First-principles data

r2SCAN+rVV10 run on freestanding HfO2 membrane with (100) faces and 6 cation layers, derived from the monoclinic P21/c polymorph, with 1 adsorbed HF per face in a 27 Å² surface unit cell (remark: not checked against measurements) finished: E_surf (mean of both faces, relative to the crystal and free HF at 0 K) = 0.70 J m⁻², E_form from bulk monoclinic P21/c and free molecular HF at 0 K = 198.0 meV per cation, integral adsorption energy per HF, starting from the uncovered film (negative for exothermic uptake) = -2.550 eV
one-shot HSE06 on r2SCAN+rVV10 orbitals and geometries run on a free-standing (001) film of 6 cation layers cut from monoclinic (P21/c) ZrO2, with 3 H2O taken up on each face per 27 Å² cell (remark: the same calculation in r2SCAN+rVV10 missed its lab check) finished: E_surf (mean of both faces, relative to the crystal and free H2O at 0 K) = -0.24 J m⁻², integral adsorption energy per H2O, starting from the uncovered film (negative for exothermic uptake) = -0.959 eV